Computed values

Ba1 Te3 Zr1(1 0 0) surface (Pnma) was studied in r²SCAN (remark: perhaps lowered by a distortion), where its surface energy γ equals 0.40 J/m^2. Ge2 Mg1 Y2(3 1 0) surface (P4/mbm) was studied in PBEsol, where its surface energy γ equals 1.33 J/m^2. Within r2SCAN+rVV10, the (110) surface of Au3Al(NO2)4(NO3)16 (P-1) is found to have a surface energy γ of 0.23 J/m^2. Within r²SCAN, Ru2 W1(1 1 2) surface (I4_1/amd) is found to have a surface energy γ of 3.02 J/m^2. Ir1 O1 Sc3(1 1 0) surface (Cmcm) was studied in r²SCAN, where its surface energy γ equals 1.40 J/m^2. Al4 Li1 Ru3(3 2 1) surface (Im-3m) was studied in r²SCAN, where its surface energy γ equals 2.22 J/m^2. Ga2 O6 Sr3(1 0 1) surface (I4/mmm) was studied in r²SCAN, where its surface energy γ equals 0.93 J/m^2. Within r²SCAN, the (001) surface of Cu15Al4Ge (P4/mmm) is found to have a surface energy γ of 1.39 J/m^2. The (001) surface of ZrTi2Ga4 (I4/mmm) was studied in r²SCAN, where its surface energy γ equals 1.69 J/m^2. In1 La9 Te14(1 0 2) surface (P1) was studied in r2SCAN+rVV10, where its surface energy γ equals 0.48 J/m^2. The (0001) surface of Hf4AlC2N (P63/mmc) was studied in r²SCAN, where its surface energy γ equals 2.08 J/m^2. ordered TiGe0.5Si1.5(1 1 1) surface (C222_1) was studied in r²SCAN, where its surface energy γ equals 1.67 J/m^2. Within r²SCAN, B3 Mo2 Ni1 W1(0 1 0) surface (Cmcm) (without spin polarization) is found to have a surface energy γ of 3.45 J/m^2. Within r2SCAN+rVV10, Pd1 Ti1 Zr1(1 1 1) surface (P4/nmm) is found to have a surface energy γ of 2.19 J/m^2. Within r2SCAN+rVV10, Ca3 Mg1 Se4(1 0 0) surface (Cmmm) is found to have a surface energy γ of 0.54 J/m^2. The (10-1) surface of HfZrO4 (P21/c) was studied in r2SCAN+rVV10, where its surface energy γ equals 1.63 J/m^2.